First-principles data

Within B2GP-PLYP-D3(BJ)//ωB97X-D3(BJ), the gas-phase ion-pair process e⁻ + Sn(SiH3)4 → Sn(SiH3)3⁺ + SiH3⁻ + e⁻ (remark: not checked against measurements) is found to have a 0 K thermochemical limit for the reaction of 8.24 eV.
the gas-phase dissociative electron attachment e⁻ + WF5(OiPr) → WF5⁻ + OiPr was studied in PBE0-D3(BJ)//ωB97X-D3(BJ) (remark: not checked against measurements), where its 0 K thermochemical limit for the reaction equals 1.69 eV.